First-principles data

When a bilayer of boron phosphide on MoSSe (S-Mo-Se from the bottom) midway between AbA Ba and AbA Cb stacking (sites lettered from the bottom, anions in capitals, strained to a common lattice) is calculated with rev-vdW-DF2 (remark: not checked against measurements; sensitive to the choice of valence shells), the energy referenced to the AbA Ba stacking configuration is -3.68 meV per unit cell and the interlayer distance between facing atomic planes is 3.506 angstrom.